Computed values

Within DFT (PBEsol), Au on Al's site in wurtzite AlN (P63mc) (charge -2) (remark: from a small supercell, whose images affect the defect strongly) is found to have a shortest Au–N interatomic distance of 2.19 angstrom and a distance from Au to each of its 2nd to 4th closest N neighbours of 2.25 angstrom.